1. SrCrO2 (space group P4/mmm): DFT-LDA (remark: not the ground state) net spin moment 0.65 μB per atom
2. cubic perovskite BaMoO$_{3}$ (space group Pm$\bar{3}$m): HSE12 DOS within ~0.2 eV of E$_{F}$ 0.278 states/eV per atom, polycrystalline shear modulus in the Voigt-Reuss-Hill approximation 109.1 GPa, Hill-averaged Young's modulus 278.7 GPa, c$_{11}$ 380.2 GPa, c$_{12}$ 122.8 GPa, c$_{44}$ 97.69 GPa; vs measured: shear modulus 94 GPa (cubic perovskite)
3. tetragonal Zr$_{2}$TiCu$_{3}$ (space group P4/mmm): PET-OMat-S (machine-learned potential) atomic volume 16.4 Å³/atom
4. monoclinic RbTaI$_{6}$ (space group C2/m): rev-vdW-DF2 calculated minimum direct band gap 0.814 eV